Calculations on Cu_W at the (103)[010] symmetric tilt grain boundary in C11b WSi2 (areal solute density 1/1.00 nm⁻²) with GGA-PBEsol (remark: not checked against measurements) yield a min E_seg vs. substitutional solute in bulk WSi2 (E_seg < 0: segregation favored) of -0.81 eV.